Calculated properties

- reaction Si(OH)3-SiH3 + F⁻ (Si-Si cleavage, aqueous, Si cluster model), microsolvated by 6 extra waters, 1 mol/L etchant, associative route: LC-ωPBE-D3(BJ)/SMD//B3LYP-D4 (remark: this method missed its lab check; the change with temperature is unreliable) log10(k_Eyring/s⁻¹) per bond at 80 °C with 1 mol/L etchant 2.4
- Ge–Si bond oxidation in GeH2(SiH3)-SiH3 (SiGe model cluster) by aqueous HO2⁻, no additional explicit water molecules, 1 M etchant, stepwise oxidation: r2SCAN-D4/SMD//B3LYP-D4 (remark: this method missed its lab check; the change with temperature is unreliable; with so few waters the separated reactants lie too high, so the etchant seems too reactive; ωB97M-V's barriers for Ge and SiGe are far above those from measured etch rates) log10(k_Eyring/s⁻¹) per bond at 80 °C with 1 mol/L etchant 8.1
- aqueous Si(NH2)3-NHCH3 + OH⁻ reaction (Si–N cleavage, SiCN cluster model), microsolvated by 3 extra waters, 1 mol/L etchant, associative route: PBE0-D3(BJ)/SMD//B3LYP-D4 (remark: this method missed its lab check; the change with temperature is unreliable; ωB97M-V's Si-N barriers are far below those from measured etch rates) log10(k_Eyring/s⁻¹) per bond at 80 °C with 1 mol/L etchant -0.4
- reaction SiH(SiH3)(OH)-SiH3 + HF2⁻ (Si-Si cleavage, aqueous, Si cluster model), microsolvated by 3 extra waters, 1 mol/L etchant, associative route: r2SCAN-D4/SMD//B3LYP-D4 (remark: this method missed its lab check; the change with temperature is unreliable) log10(k_Eyring/s⁻¹) per bond at 80 °C with 1 mol/L etchant 2.5
- aqueous cleavage of the P-O bond of PO(OH)2-OPO(OH)2 (a cluster model of phosphosilicate glass) by HF with H3O⁺, explicit solvation by 3 extra waters, 1 molar etchant in preassociated form, associative channel: ωB97M-V/C-PCM//B3LYP-D4 (remark: this method missed its lab check; the change with temperature is unreliable) log10 of the pseudo-first-order Eyring rate constant per bond in s⁻¹ at 80 °C and 1 mol/L preassociated etchant -0.1
- the aqueous cleavage of the Sn-O bond of Sn(OH)3-OSn(OH)3 (a cluster model of SnO2) by F⁻, 6 further explicit waters, etchant at 1 mol/L, a path on which the metal first binds the new group: PBE0-D3(BJ)/SMD//B3LYP-D4 (remark: this method missed its lab check; the change with temperature is unreliable; rough, as its top isn't a saddle; a lower path may exist; the metal has fewer neighbors than in many solids, so may react far more easily than its film; the metal may hold too few waters; ωB97M-V's barriers on metals are below measured ones; forms with a further bridge, which can be much lower, were left out) log10(k_Eyring/s⁻¹) per bond at 80 °C with 1 mol/L etchant 2.7
- aqueous cleavage of the Si-O bond of Si(CH3)3-OSi(OH)3 (a cluster model of a silylated oxide or low-k film) by water (helped by H2PO4⁻), 3 additional explicit water molecules, 1 M etchant, direct pathway without adduct formation: ωB97M-V/C-PCM//B3LYP-D4 (remark: this method missed its lab check; the change with temperature is unreliable) log10(k_Eyring/s⁻¹) per bond at 80 °C with 1 mol/L etchant -6.7, log10(k_Eyring/s⁻¹) per bond at 160 °C with 1 mol/L etchant -5.0
- scission by aqueous H2PO4⁻ of the Ti–N bond in a Ti(OH)3-NHTi(OH)3 cluster modeling the oxidized surface of titanium nitride, 3 added explicit waters, c(etchant) = 1 mol/L, via initial addition of the new group to the metal: ωB97M-V/C-PCM//B3LYP-D4 (remark: this method missed its lab check; the change with temperature is unreliable; the metal has fewer neighbors than in many solids, so may react far more easily than its film; the metal may hold too few waters; ωB97M-V's barriers on metals are below measured ones; forms with a further bridge, which can be much lower, were left out) log10(k_Eyring/s⁻¹) per bond at 80 °C with 1 mol/L etchant 7.9, log10(k_Eyring/s⁻¹) per bond at 160 °C with 1 mol/L etchant 9.0
- Ge-O bond breaking by HF(aq) plus H3O⁺(aq) in GeO2 modeled as a GeCl2(OH)-OGeH3 cluster, explicit solvation by 3 extra waters, 1 molar etchant in preassociated form, associative channel: LC-ωPBE-D3(BJ)/SMD//B3LYP-D4 (remark: this method missed its lab check; the change with temperature is unreliable) log10 of the pseudo-first-order Eyring rate constant per bond in s⁻¹ at 80 °C and 1 mol/L preassociated etchant 4.2
- aqueous SiHF2-GeH3 + HF2⁻ reaction (Si–Ge cleavage, SiGe cluster model), microsolvated by 3 extra waters, 1 mol/L etchant, associative route: PBE0-D3(BJ)/SMD//B3LYP-D4 (remark: this method missed its lab check; the change with temperature is unreliable; ωB97M-V's barriers for Ge and SiGe are far above those from measured etch rates) log10(k_Eyring/s⁻¹) per bond at 80 °C with 1 mol/L etchant 5.2
- aqueous-phase oxidation of Si(OH)3-SiH3 (a model cluster for silicon) by ClO⁻ at the Si-Si bond, extra explicit H2O: 3, etchant: 1 mol/L, mechanism: one-step oxidation: LC-ωPBE-D3(BJ)/SMD//B3LYP-D4 (remark: this method missed its lab check; the change with temperature is unreliable) log10(k_Eyring/s⁻¹) per bond at 80 °C with 1 mol/L etchant 4.8
- aqueous oxidation of the Si-Si bond of SiH(OSiH3)(SiH3)-SiH3 (a cluster model of silicon's native oxide) by HO2⁻, 3 additional explicit water molecules, 1 M etchant, stepwise oxidation: PBE0-D3(BJ)/SMD//B3LYP-D4 (remark: this method missed its lab check; the change with temperature is unreliable) log10(k_Eyring/s⁻¹) per bond at 80 °C with 1 mol/L etchant 6.3